Calculated properties

Crystal & Case & Method & Remark & Result \\
\hline
(101) surface of α-cristobalite SiO$_2$ with 4.9 Q³ silanols per nm² & reaction O-H* + B(OiPr)3 → O-B(OiPr)2* + iPrOH (first ligand exchange), periodic cell with a 1.63 nm² cross section & r2SCAN+rVV10 & - & TS bond length of the new H-O bond 1.11 Å; TS bond length of the new B-O bond 1.61 Å; saddle-point distance R(O···H) of the bond broken in the reaction 1.31 Å; saddle-point distance R(B···O) of the bond broken in the reaction 1.55 Å; lower limit on ν$_i$ of the TS imaginary mode 552 cm^-1 \\
hydroxylated rutile SnO$_2$(110) with 4.7 terminal OH and 4.7 bridging OH per nm² & reaction O-H* + Sn(dmamp)2 → O-Sn(dmamp)* + Hdmamp (first ligand exchange; dmamp = 1-dimethylamino-2-methyl-2-propoxo), 1.29 nm² slab cell & r2SCAN+rVV10 & crowded by its periodic images; sensitive to the slab's thickness & d(H–O) at the TS (bond formed) 1.19 Å; d(Sn–O) at the TS (bond formed) 2.08 Å; transition-state interatomic distance of the O–H bond broken in the reaction 1.25 Å; transition-state interatomic distance of the Sn–O bond broken in the reaction 2.35 Å; transition-state interatomic distance of the Sn–N bond broken in the reaction 2.31 Å; minimum possible magnitude of the imaginary frequency at the saddle point 879 cm^-1 \\